First-principles data

Within r²SCAN, an O vacancy near the interface of SiO2 on the polar faces of Al0.25Ga0.75N (4.1 Å into the amorphous SiO2 from interface 2, the N face, (000-1), of Al0.25Ga0.75N against SiO2, at a site bonded to 2 Si) (remark: one site in one model; shallow levels aren't counted) is found to have a q(EF = E_VBM), Al0.25Ga0.75N of 2 e and a charge state with the lowest formation energy for EF at the CBM of Al0.25Ga0.75N of 0.00 e.
an N vacancy near the interface of Si3N4 on the polar faces of Al0.25Ga0.75N (in the Al0.25Ga0.75N layer, 1.4 Å from its metal-polar (0001) boundary with Si3N4 (interface 1)) was studied in r²SCAN (remark: one site in one model; shallow levels aren't counted), where its q(EF = E_VBM), Al0.25Ga0.75N equals 3 e and its charge state with the lowest formation energy for EF at the CBM of Al0.25Ga0.75N equals 0.00 e.